Relaxed structures from a DFT study of these cases:
- an N vacancy with added 2 F near the interface of Al2O3 on Al0.25Ga0.75N(0001)
- an N vacancy near the interface of Al2O3 on Al0.25Ga0.75N(0001)

They can include metastable forms and reference structures, such as a clean host or a free molecule. Learned potentials proposed many of the starting structures, and made any amorphous part.

A periodic cell (Al71F2Ga56H4N74O79, charge +2, net moment 1 μB), relaxed in r2SCAN:
286
Lattice="11.4785 0 0 -0.4415 11.47 0 -0.3357 -0.4538 23.5157" pbc="T T T"
N 3.491 0.885 0.022
N 5.578 3.175 0.044
N 2.53 3.996 0.132
N 10.946 4.796 0.123
N 7.838 5.497 0.073
N 0.799 10.088 0.065
N 0.355 1.683 0.204
N 8.719 2.402 0.155
N 4.711 6.289 0.216
N 6.919 8.594 0.187
N 6.537 0.166 0.325
N 1.735 7.078 0.282
N 10.035 7.847 0.334
N 3.95 9.33 0.262
N 9.111 10.922 0.333
Al 5.175 1.457 0.732
Ga 2.18 2.176 0.73
Ga 7.348 3.721 0.693
Ga 10.473 3.007 0.751
Ga 4.324 4.461 0.771
Ga 1.218 5.253 0.808
Ga 9.567 6.001 0.814
Ga 6.54 6.766 0.786
Al 3.485 7.572 0.848
Ga 0.352 8.347 0.85
Ga 2.564 10.622 0.761
Ga 10.953 11.339 0.803
Al 8.285 0.723 0.885
Ga 8.663 9.094 0.904
Al 5.669 9.838 0.863
N 5.174 1.389 2.686
N 2.156 2.163 2.713
N 10.515 2.966 2.71
N 7.402 3.722 2.697
N 4.32 4.484 2.733
N 6.526 6.795 2.744
N 3.4 7.551 2.736
N 2.553 10.663 2.731
N 8.245 0.683 2.768
N 1.24 5.298 2.764
N 9.614 6.008 2.771
N 0.395 8.299 2.794
N 8.726 9.091 2.824
N 5.667 9.89 2.752
N 10.947 11.37 2.751
Al 6.511 0.179 3.337
Al 3.447 0.926 3.336
Ga 0.362 1.694 3.347
Ga 5.645 3.193 3.317
Ga 2.552 3.975 3.336
Ga 4.757 6.277 3.349
Ga 3.877 9.353 3.331
Ga 8.74 2.473 3.36
Ga 10.952 4.74 3.38
Ga 7.835 5.498 3.359
Al 1.684 7.038 3.371
Ga 10.069 7.803 3.376
Ga 6.956 8.575 3.405
Ga 0.801 10.108 3.381
Ga 9.166 10.89 3.394
N 6.539 0.17 5.248
N 3.417 0.884 5.281
N 0.316 1.716 5.319
N 8.796 2.47 5.332
N 5.662 3.213 5.288
N 2.557 3.975 5.3
N 7.822 5.537 5.321
N 4.807 6.299 5.314
N 1.672 7.026 5.276
N 10.039 7.832 5.333
N 3.857 9.364 5.288
N 0.819 10.116 5.333
N 10.938 4.692 5.351
N 7 8.556 5.363
N 9.182 10.838 5.359
Ga 8.301 0.677 5.931
Ga 5.213 1.431 5.868
Ga 2.091 2.202 5.905
Ga 7.434 3.73 5.922
Ga 4.333 4.497 5.892
Ga 1.231 5.248 5.946
Ga 9.619 6.019 5.908
Al 6.541 6.8 5.903
Ga 3.441 7.56 5.9
Ga 0.349 8.314 5.92
Al 8.745 9.081 5.926
Ga 5.644 9.857 5.901
Al 2.552 10.584 5.869
Ga -0.08 -0.085 5.961
Al 10.515 2.95 5.963
N 4.291 4.474 7.849
N 6.548 6.806 7.798
N 8.77 9.1 7.833
N 2.569 10.547 7.78
N -0.036 -0.045 7.941
N 8.298 0.705 7.914
N 5.192 1.442 7.862
N 2.086 2.215 7.931
N 10.527 2.886 7.896
N 7.464 3.693 7.893
N 1.273 5.207 7.933
N 9.642 6.006 7.855
N 3.452 7.596 7.861
N 0.357 8.302 7.876
N 5.597 9.871 7.862
Ga 3.41 0.879 8.188
Ga 7.867 5.533 8.449
Ga 4.781 6.281 8.409
Ga 6.979 8.615 8.431
Al 3.878 9.343 8.443
Ga 6.519 0.173 8.496
Al 8.772 2.446 8.486
Ga 5.659 3.24 8.45
Al 2.594 3.961 8.494
Ga 10.924 4.717 8.503
Ga 1.692 7.043 8.482
Ga 10.069 7.784 8.495
Ga 0.801 10.073 8.517
Ga 9.214 10.883 8.498
Al 0.372 1.684 8.584
F 3.299 0.484 10.2
N 4.802 6.252 10.34
N 3.877 9.362 10.348
N 8.802 2.474 10.405
N 5.662 3.289 10.408
N 2.671 3.995 10.413
N 7.852 5.581 10.393
N 10.066 7.762 10.448
N 6.954 8.715 10.372
N 6.443 0.197 10.484
N 10.892 4.704 10.478
N 1.706 7.044 10.46
N 0.826 10.021 10.494
N 9.245 10.896 10.47
N 0.407 1.695 10.572
Ga 7.47 3.795 10.936
Ga 1.236 5.237 10.881
Ga 6.531 6.879 10.944
Al 4.406 4.552 11.009
Ga 3.517 7.547 10.95
Ga 8.764 9.107 11
Al 5.597 9.883 10.998
Ga 8.313 0.675 11.074
Al 10.501 2.955 11.089
Ga 0.328 8.237 11.13
Al 2.525 10.387 11.114
Ga -0.027 -0.172 11.219
Ga 5.321 1.585 11.157
Ga 9.566 6.023 11.186
Ga 2.074 2.41 11.337
O 3.753 1.834 12.182
O 1.163 5.095 12.711
O 6.614 7.346 12.715
O 5.322 9.905 12.735
O 7.498 3.805 12.809
O 4.743 4.708 12.791
O 3.883 7.474 12.761
O 9.07 8.989 12.829
F 6.056 1.894 12.906
O 10.392 3.104 12.898
O 2.555 10.654 12.861
O 9.069 6.16 13.03
O 0.246 7.929 13.038
O -0.274 10.778 13.039
O 1.667 2.574 13.18
H 8.613 0.719 13.362
Al 8.164 7.664 13.549
Al 5.899 3.518 13.689
Al 5.339 8.288 13.695
Al 8.791 3.065 13.783
Al 0.429 3.762 13.774
Al 3.997 6.053 13.79
Al 0.883 6.46 13.791
Al 4.105 10.687 13.838
Al 3.226 2.138 13.912
Al 10.571 9.17 13.977
Al 1.137 11.106 14.215
O 8.759 1.195 14.252
O -0.311 5.421 14.616
O 2.436 6.169 14.667
O 6.971 8.574 14.75
O 5.484 0.399 14.785
O 4.353 3.284 14.787
Al 9.383 5.775 14.833
O 3.093 0.618 14.888
O 5.142 6.749 14.891
O 4.237 9.269 14.871
O 9.623 7.647 15.01
O 6.974 2.888 15.069
O 0.728 9.602 15.131
O 9.465 10.212 15.117
Al 10.268 0.429 15.217
O 0.514 0.767 15.164
O 9.186 3.994 15.169
Al 6.958 1.077 15.427
O 0.811 3.416 15.479
O 7.551 5.849 15.517
Al 7.991 9.573 15.846
Al 6.519 7.237 16.01
Al 4.446 0.742 16.335
Al 7.588 4.173 16.257
O 7.274 11.103 16.333
Al -0.145 4.766 16.398
Al 2.359 6.332 16.445
O 10.172 1.444 16.608
Al 0.521 1.981 16.583
Al 4.366 3.799 16.564
Al 4.016 9.014 16.57
O 2.506 8.088 16.741
Al 0.978 9.098 16.805
O 9.742 5.748 16.857
O 0.743 6.155 16.919
O 6.089 1.356 17.004
Al 9.636 7.52 16.961
O 7.97 8.203 16.981
O 3.733 2.239 17.101
O 5.951 4.369 17.189
O 3.291 5.066 17.231
O 5.309 7.933 17.209
O 10.788 8.815 17.335
O 3.926 10.659 17.271
O -0.242 3.424 17.606
O 8.498 3.749 17.742
Al 7.132 0.329 17.915
O 1.444 1.33 18.01
Al 9.6 2.412 17.969
O 1.567 9.814 18.371
O 8.483 1.11 18.614
Al 9.075 5.294 18.627
Al 3.249 2.242 18.816
O 9.716 7.151 18.909
Al 5.067 7.58 18.942
Al 5.881 4.544 19.037
Al 10.258 9.213 19.031
Al 1.5 -0.08 19.113
O 5.883 10.723 19.05
O 2.089 3.598 19.207
O 3.745 8.737 19.238
O 8.653 10.037 19.199
Al 4.062 10.577 19.21
O -0.655 10.929 19.198
Al 2.926 5.21 19.266
O 4.641 5.912 19.264
O 3.38 0.533 19.45
Al 0.263 3.361 19.371
O 1.701 6.564 19.369
O 10.535 2.053 19.488
O 4.772 3.192 19.493
O 10.64 4.864 19.532
Al 1.955 8.37 19.536
Al 9.817 0.39 19.577
O 7.497 5.158 19.582
Al -0.166 6.588 19.725
Al 7.081 9.627 19.727
O 6.491 8.025 19.798
O 0.133 8.436 19.968
O 1.578 -0.341 21.025
O 6.704 2 21.2
O 0.536 3.52 21.234
O 3.042 5.031 21.179
O 3.978 10.534 21.179
O 9.261 0.529 21.293
O 3.401 2.204 21.421
Al 5.216 2.851 21.423
O 5.772 4.671 21.42
O 2.057 8.593 21.352
O 8.919 3.777 21.471
Al 7.569 5.05 21.527
O 10.825 6.302 21.483
O 7.206 9.689 21.497
Al 3.175 0.377 21.558
O 8.009 6.845 21.608
O 4.814 7.552 21.589
O 10 9.201 21.6
Al 0.476 9.518 21.635
Al 10.582 4.474 21.725
Al 8.317 2.046 21.775
Al 2.231 3.551 21.769
Al 6.617 7.994 21.754
Al 4.458 5.809 21.872
Al 3.675 8.926 21.913
Al 9.618 7.463 22.023
Al 8.725 10.396 22.031
H 0.018 1.21 22.697
H 6.233 -0.305 22.814
H 1.362 6.645 22.777

A periodic cell (Al71F2Ga56H4N74O79, charge +1), relaxed in r2SCAN:
286
Lattice="11.4785 0 0 -0.4415 11.47 0 -0.3357 -0.4538 23.5157" pbc="T T T"
N 3.49 0.883 0.021
N 5.573 3.175 0.04
N 8.718 2.399 0.148
N 2.526 3.999 0.132
N 10.939 4.798 0.115
N 7.835 5.495 0.067
N 0.799 10.086 0.062
N 0.354 1.683 0.196
N 4.706 6.289 0.21
N 6.916 8.586 0.188
N 6.535 0.161 0.315
N 1.731 7.079 0.277
N 10.033 7.845 0.333
N 3.945 9.323 0.261
N 9.112 10.915 0.338
Al 5.175 1.456 0.726
Ga 2.178 2.178 0.724
Ga 10.47 3.008 0.743
Ga 7.347 3.719 0.682
Ga 4.32 4.463 0.767
Ga 1.211 5.256 0.802
Ga 9.561 6 0.812
Ga 6.533 6.759 0.786
Al 3.479 7.568 0.849
Ga 2.562 10.62 0.76
Ga 10.955 11.338 0.801
Al 8.285 0.72 0.875
Ga 0.349 8.347 0.851
Ga 8.66 9.089 0.906
Al 5.665 9.832 0.856
N 5.174 1.395 2.673
N 2.152 2.17 2.701
N 10.513 2.974 2.697
N 7.402 3.732 2.679
N 4.312 4.497 2.721
N 6.519 6.799 2.74
N 3.393 7.557 2.735
N 5.661 9.888 2.739
N 2.551 10.668 2.723
N 10.947 11.371 2.743
N 8.246 0.686 2.751
N 1.234 5.307 2.755
N 9.609 6.015 2.766
N 0.391 8.304 2.792
N 8.72 9.091 2.821
Al 6.514 0.177 3.316
Al 3.444 0.933 3.325
Ga 0.357 1.699 3.335
Ga 8.735 2.479 3.343
Ga 5.643 3.209 3.295
Ga 2.546 3.985 3.326
Ga 3.873 9.359 3.332
Ga 10.948 4.749 3.376
Ga 7.831 5.506 3.356
Ga 4.75 6.286 3.354
Al 1.68 7.044 3.376
Ga 10.066 7.807 3.38
Ga 6.95 8.578 3.406
Ga 0.802 10.113 3.381
Ga 9.164 10.892 3.385
N 6.55 0.166 5.21
N 5.66 3.247 5.248
N 3.417 0.901 5.26
N 0.305 1.723 5.295
N 8.788 2.482 5.305
N 2.548 3.991 5.282
N 10.933 4.71 5.34
N 7.816 5.556 5.311
N 4.797 6.318 5.316
N 1.669 7.037 5.278
N 10.035 7.842 5.332
N 3.85 9.38 5.284
N 0.822 10.124 5.328
N 9.181 10.838 5.341
N 6.99 8.564 5.359
Ga 5.24 1.452 5.804
Ga -0.085 -0.081 5.949
Ga 8.303 0.684 5.912
Ga 2.078 2.218 5.883
Al 10.506 2.963 5.939
Ga 7.43 3.747 5.904
Ga 4.321 4.512 5.884
Ga 9.611 6.031 5.914
Al 6.532 6.811 5.912
Ga 3.434 7.583 5.918
Ga 0.345 8.324 5.928
Al 8.735 9.088 5.928
Ga 5.637 9.87 5.903
Al 2.551 10.606 5.872
Ga 1.227 5.258 5.953
N 5.256 1.479 7.738
N 4.27 4.494 7.836
N 6.532 6.818 7.806
N 8.75 9.104 7.83
N 2.571 10.603 7.786
N -0.045 -0.047 7.912
N 8.31 0.714 7.876
N 2.063 2.229 7.883
N 10.513 2.908 7.852
N 7.464 3.719 7.86
N 1.268 5.217 7.939
N 9.627 6.019 7.858
N 3.439 7.639 7.878
N 0.352 8.316 7.878
N 5.583 9.89 7.857
Ga 3.463 0.953 8.101
Ga 5.657 3.259 8.407
Ga 4.757 6.302 8.418
Ga 6.956 8.632 8.447
Ga 6.53 0.198 8.466
Al 0.339 1.691 8.538
Al 8.764 2.46 8.457
Al 2.581 3.949 8.5
Ga 10.912 4.724 8.5
Ga 7.851 5.541 8.464
Ga 1.684 7.054 8.5
Ga 10.057 7.798 8.499
Al 3.86 9.398 8.478
Ga 0.807 10.094 8.518
Ga 9.208 10.887 8.494
F 3.85 1.075 9.956
N 8.776 2.482 10.347
N 4.749 6.278 10.345
N 6.509 0.202 10.443
N 5.646 3.323 10.352
N 2.65 3.899 10.429
N 7.816 5.572 10.418
N 10.038 7.762 10.449
N 6.907 8.724 10.389
N 3.824 9.472 10.383
N 9.23 10.881 10.445
N 0.272 1.685 10.487
N 10.874 4.705 10.469
N 1.695 7.026 10.474
N 0.813 10.007 10.478
Ga 7.44 3.765 10.927
Ga 1.24 5.192 10.887
Ga 5.381 1.589 11.046
Al 4.375 4.553 11.005
Ga 6.488 6.882 10.958
Ga 3.488 7.612 10.973
Ga 8.731 9.114 11
Al 5.57 9.94 11.032
Ga 8.334 0.688 11.062
Al 10.448 2.954 11.056
Ga 0.31 8.226 11.128
Ga -0.042 -0.183 11.182
Ga 9.544 6.019 11.18
Al 2.441 10.483 11.243
Ga 1.954 2.223 11.257
O 2.673 0.627 11.91
H 8.309 0.698 12.597
O 1.093 5.1 12.704
O 6.573 7.374 12.724
O 4.827 1.986 12.78
O 7.327 3.374 12.756
O 4.714 4.743 12.779
O 3.889 7.493 12.773
O 9.036 8.967 12.827
O 5.277 9.994 12.783
O 10.384 3.031 12.88
F 2.631 9.907 12.931
O 8.985 6.116 13.016
O 0.196 7.91 13.042
O -0.256 10.712 13.001
O 1.807 2.669 13.11
Al 8.129 7.649 13.555
Al 5.676 3.365 13.655
Al 0.453 3.712 13.742
Al 5.31 8.315 13.719
Al 3.3 2.013 13.782
Al 8.756 2.872 13.761
Al 3.98 6.056 13.79
Al 0.823 6.44 13.797
Al 10.522 9.159 13.964
Al 4.111 10.74 13.98
Al 0.965 11.137 14.264
O 3.082 0.372 14.54
O 8.694 1.292 14.633
O -0.367 5.381 14.611
O 2.399 6.181 14.65
O 4.134 3.33 14.81
Al 9.32 5.717 14.805
O 6.956 8.564 14.766
O 5.096 6.764 14.921
O 4.285 9.293 14.95
O 5.515 0.439 14.951
O 9.592 7.617 14.995
O 6.707 2.906 15.095
O 9.029 3.966 15.073
O 0.69 9.607 15.149
O 9.459 10.208 15.128
O 0.414 0.814 15.155
Al 10.13 0.459 15.331
Al 7.083 1.111 15.48
O 0.762 3.388 15.473
O 7.518 5.854 15.537
Al 7.997 9.54 15.858
Al 6.495 7.228 16.021
Al 7.495 4.142 16.198
Al -0.148 4.766 16.38
Al 2.352 6.336 16.424
O 7.292 11.025 16.44
Al 4.314 3.8 16.531
Al 4.71 0.761 16.553
Al 0.504 1.974 16.622
Al 4.033 9.012 16.633
O 10.266 1.312 16.84
O 9.732 5.706 16.841
O 2.515 8.088 16.751
Al 0.97 9.072 16.797
O 0.724 6.182 16.877
Al 9.631 7.484 16.935
O 7.972 8.171 16.994
O 6.272 1.392 17.14
O 3.811 2.188 17.127
O 5.893 4.383 17.195
O 3.242 5.055 17.25
O 5.314 7.918 17.251
O 10.782 8.787 17.325
O 3.995 10.661 17.356
O -0.236 3.439 17.621
O 8.472 3.72 17.693
Al 7.246 0.272 18.003
O 1.506 1.329 18.016
Al 9.598 2.418 18.03
O 1.57 9.799 18.36
Al 9.053 5.269 18.589
O 8.507 1.138 18.746
Al 3.242 2.22 18.827
O 9.708 7.127 18.892
Al 5.866 4.521 19.018
Al 5.07 7.559 18.973
Al 10.266 9.209 19.003
Al 1.527 -0.095 19.111
O 5.922 10.7 19.122
O 2.095 3.588 19.215
O 8.671 10.035 19.198
O -0.627 10.917 19.203
Al 2.916 5.207 19.251
O 4.63 5.895 19.278
O 3.749 8.725 19.264
Al 4.108 10.562 19.281
Al 0.273 3.384 19.385
O 1.682 6.552 19.357
O 3.403 0.513 19.482
O 10.581 2.067 19.538
O 4.77 3.171 19.514
O 10.613 4.855 19.539
Al 1.949 8.357 19.529
Al 9.876 0.402 19.612
O 7.487 5.129 19.57
Al -0.189 6.581 19.716
Al 7.119 9.577 19.739
O 6.503 7.989 19.818
O 0.125 8.427 19.957
O 1.586 -0.355 21.028
O 6.698 1.978 21.218
O 0.544 3.552 21.241
O 3.035 5.035 21.177
O 3.986 10.52 21.21
O 9.298 0.518 21.323
O 2.05 8.577 21.347
O 3.39 2.2 21.429
Al 5.215 2.843 21.419
O 5.771 4.662 21.429
O 8.913 3.766 21.469
Al 7.566 5.038 21.515
O 10.825 6.303 21.48
O 7.236 9.657 21.506
Al 3.175 0.373 21.566
O 8.015 6.828 21.608
O 4.814 7.543 21.589
O 10.012 9.192 21.61
Al 0.473 9.508 21.632
Al 10.572 4.477 21.718
Al 8.319 2.031 21.768
Al 2.233 3.557 21.772
Al 6.621 7.975 21.766
Al 4.456 5.8 21.865
Al 3.666 8.906 21.918
Al 9.618 7.457 22.024
Al 8.741 10.384 22.041
H 0.012 1.207 22.689
H 6.227 -0.307 22.805
H 1.359 6.648 22.772

A periodic cell (Al71F2Ga56H4N74O79, charge -1), relaxed in r2SCAN:
286
Lattice="11.4785 0 0 -0.4415 11.47 0 -0.3357 -0.4538 23.5157" pbc="T T T"
N 3.501 0.883 0.017
N 5.59 3.173 0.034
N 8.73 2.397 0.143
N 2.539 3.994 0.123
N 10.956 4.795 0.106
N 7.85 5.494 0.06
N 0.805 10.09 0.057
N 0.364 1.682 0.188
N 4.726 6.287 0.184
N 6.933 8.592 0.179
N 6.547 0.164 0.307
N 1.746 7.077 0.262
N 10.046 7.844 0.321
N 3.961 9.331 0.25
N 9.117 10.918 0.321
Al 5.185 1.455 0.724
Ga 2.19 2.174 0.723
Ga 10.482 3.006 0.741
Ga 7.359 3.716 0.683
Ga 4.335 4.463 0.755
Ga 1.227 5.251 0.797
Ga 9.58 5.999 0.806
Ga 6.548 6.763 0.774
Al 3.499 7.567 0.826
Ga 0.363 8.344 0.838
Ga 2.574 10.619 0.754
Ga 10.958 11.339 0.795
Al 8.294 0.719 0.876
Ga 8.676 9.09 0.9
Al 5.68 9.834 0.851
N 5.185 1.381 2.666
N 2.164 2.158 2.696
N 10.525 2.962 2.694
N 7.415 3.718 2.677
N 4.33 4.481 2.711
N 1.248 5.295 2.747
N 6.537 6.789 2.728
N 3.409 7.54 2.71
N 5.681 9.882 2.731
N 2.562 10.655 2.714
N 10.954 11.366 2.733
N 8.255 0.677 2.752
N 9.623 6.004 2.757
N 0.403 8.291 2.774
N 8.739 9.084 2.814
Al 6.522 0.169 3.331
Al 3.456 0.919 3.327
Ga 0.372 1.688 3.346
Ga 5.655 3.188 3.306
Ga 2.563 3.971 3.33
Ga 4.767 6.271 3.345
Ga 3.891 9.342 3.318
Ga 8.748 2.467 3.357
Ga 10.96 4.736 3.379
Ga 7.845 5.491 3.358
Al 1.694 7.035 3.364
Ga 10.081 7.796 3.382
Ga 6.967 8.569 3.405
Ga 0.806 10.101 3.371
Ga 9.176 10.884 3.396
N 6.553 0.152 5.224
N 3.424 0.873 5.249
N 0.325 1.707 5.301
N 8.804 2.461 5.313
N 5.673 3.203 5.256
N 2.566 3.972 5.278
N 10.944 4.687 5.334
N 7.832 5.524 5.307
N 4.819 6.291 5.297
N 1.679 7.024 5.258
N 10.051 7.821 5.329
N 3.874 9.346 5.253
N 0.82 10.103 5.304
N 9.196 10.826 5.345
N 7.012 8.545 5.351
Al 2.561 10.56 5.842
Ga 8.309 0.664 5.94
Ga 5.228 1.418 5.859
Ga 2.102 2.197 5.908
Ga 7.436 3.715 5.933
Ga 4.347 4.483 5.893
Ga 1.238 5.246 5.947
Ga 9.624 6.01 5.927
Al 6.553 6.788 5.908
Ga 3.449 7.551 5.906
Ga 0.362 8.311 5.943
Al 8.756 9.073 5.937
Ga 5.65 9.847 5.918
Ga -0.065 -0.097 5.975
Al 10.523 2.941 5.96
N 2.579 10.495 7.705
N 5.205 1.423 7.805
N 4.309 4.461 7.823
N 6.567 6.785 7.786
N 3.456 7.575 7.846
N 8.782 9.09 7.826
N -0.014 -0.06 7.932
N 8.312 0.691 7.888
N 2.1 2.216 7.902
N 10.537 2.883 7.869
N 7.463 3.669 7.881
N 1.271 5.21 7.907
N 9.642 5.996 7.864
N 0.367 8.3 7.888
N 5.602 9.85 7.858
Ga 3.423 0.851 8.149
Ga 4.794 6.269 8.41
Ga 6.99 8.597 8.447
Ga 6.521 0.172 8.54
Al 8.784 2.428 8.489
Ga 5.65 3.194 8.493
Al 2.607 3.978 8.495
Ga 10.934 4.705 8.515
Ga 7.865 5.498 8.48
Ga 1.701 7.035 8.516
Ga 10.078 7.78 8.52
Al 3.879 9.318 8.476
Ga 9.226 10.878 8.523
Al 0.384 1.679 8.59
Ga 0.847 10.075 8.564
F 3.356 0.184 9.92
N 4.835 6.25 10.314
N 8.83 2.454 10.374
N 5.638 3.236 10.416
N 2.675 4.113 10.371
N 7.853 5.513 10.421
N 6.98 8.671 10.369
N 3.908 9.262 10.372
N 6.441 0.211 10.458
N 0.413 1.706 10.524
N 10.899 4.694 10.479
N 1.698 7.05 10.485
N 10.079 7.756 10.465
N 0.891 10.042 10.542
N 9.249 10.894 10.464
Ga 7.435 3.684 10.936
Ga 1.241 5.231 10.902
Al 4.433 4.558 10.983
Ga 6.549 6.845 10.963
Ga 3.535 7.493 10.994
Ga 8.767 9.117 11.008
Al 5.618 9.898 10.991
Ga 8.251 0.674 11.068
Ga 2.338 2.294 11.149
Al 10.531 2.92 11.064
Ga -0.01 -0.141 11.208
Ga 9.567 5.999 11.179
Ga 0.348 8.27 11.159
Al 2.658 10.408 11.237
Ga 4.883 1.515 11.255
O 4.256 -0.091 12.203
H 8.294 0.697 12.608
O 4.83 4.827 12.724
O 1.139 5.09 12.738
O 5.666 9.704 12.739
O 7.44 3.459 12.802
O 6.643 7.201 12.759
O 3.874 7.378 12.813
O 9.057 8.965 12.84
O 10.464 3.025 12.898
O 9.074 6.118 13.028
F 2.041 10.132 13.014
O 4.862 2.215 13.061
O 1.897 2.594 13.098
O 0.205 7.938 13.074
O -0.351 10.843 13.058
Al 8.17 7.635 13.565
Al 5.807 3.556 13.653
Al 0.548 3.652 13.715
Al 5.351 8.165 13.678
Al 4.553 10.743 13.671
Al 8.852 2.904 13.763
Al 0.832 6.455 13.808
Al 3.965 5.915 13.889
Al 3.365 2.304 14.022
Al 10.539 9.238 13.957
Al 1.07 11.176 14.273
O 8.706 1.346 14.653
O -0.336 5.426 14.667
O 2.369 6.211 14.715
O 5.643 0.406 14.828
Al 9.358 5.731 14.812
O 6.981 8.518 14.783
O 4.282 9.344 14.76
O 3.1 0.707 14.875
O 4.085 3.847 14.862
O 5.093 6.746 14.96
O 9.594 7.619 15.028
O 0.424 0.841 15.139
O 9.072 3.978 15.107
O 9.446 10.213 15.146
O 6.664 2.998 15.163
O 0.671 9.689 15.199
Al 10.15 0.465 15.298
Al 7.076 1.172 15.471
O 0.824 3.408 15.468
O 7.544 5.867 15.542
Al 7.978 9.553 15.863
Al 6.507 7.23 16.032
Al 7.525 4.184 16.232
Al 4.52 0.745 16.284
Al -0.126 4.774 16.386
Al 4.027 9.051 16.448
O 7.289 11.046 16.439
Al 2.329 6.378 16.473
Al 0.523 1.972 16.588
Al 4.371 3.951 16.607
O 2.508 8.14 16.721
O 10.285 1.294 16.834
Al 0.975 9.137 16.817
O 9.739 5.724 16.883
Al 9.63 7.505 16.931
O 3.815 2.305 17.042
O 0.735 6.148 17.005
O 7.973 8.195 17.03
O 6.135 1.361 17.056
O 5.29 7.986 17.208
O 3.937 10.665 17.243
O 5.944 4.501 17.278
O 3.274 5.169 17.352
O 10.801 8.784 17.354
O -0.237 3.43 17.601
O 8.484 3.728 17.718
Al 7.153 0.318 17.948
O 1.519 1.354 18.008
Al 9.596 2.407 17.999
O 1.581 9.829 18.392
Al 9.08 5.279 18.604
O 8.464 1.135 18.699
Al 3.244 2.24 18.735
O 9.722 7.147 18.933
Al 5.058 7.607 18.927
Al 10.263 9.206 19.023
Al 1.519 -0.064 19.118
Al 5.887 4.575 19.097
O 5.882 10.71 19.075
O 2.101 3.6 19.208
O 8.673 10.044 19.228
Al 4.065 10.58 19.172
O -0.632 10.93 19.202
Al 2.928 5.231 19.262
O 3.742 8.748 19.284
O 3.405 0.547 19.442
Al 0.278 3.369 19.362
O 4.648 5.952 19.357
O 1.705 6.582 19.411
O 10.557 2.064 19.518
O 4.769 3.204 19.504
O 10.642 4.854 19.547
Al 9.839 0.394 19.573
O 7.532 5.149 19.605
Al 1.957 8.384 19.552
Al -0.162 6.59 19.71
Al 7.092 9.613 19.712
O 6.492 8.016 19.794
O 0.137 8.449 19.979
O 1.59 -0.325 21.027
O 6.711 1.993 21.206
O 0.554 3.523 21.233
O 3.042 5.031 21.184
O 3.988 10.551 21.186
O 9.288 0.527 21.301
O 3.415 2.202 21.441
Al 5.219 2.843 21.4
O 5.793 4.667 21.403
O 2.059 8.61 21.366
O 8.932 3.767 21.474
Al 7.592 5.048 21.525
O 10.84 6.304 21.48
O 7.214 9.684 21.488
Al 3.193 0.384 21.554
O 8.019 6.848 21.608
O 4.829 7.57 21.605
O 10.009 9.201 21.607
Al 0.479 9.528 21.63
Al 10.595 4.474 21.701
Al 6.625 7.995 21.748
Al 8.33 2.038 21.762
Al 2.246 3.547 21.76
Al 4.473 5.819 21.826
Al 3.687 8.941 21.899
Al 9.63 7.463 22.011
Al 8.732 10.393 22.02
H 0.026 1.209 22.682
H 6.239 -0.305 22.797
H 1.369 6.64 22.757
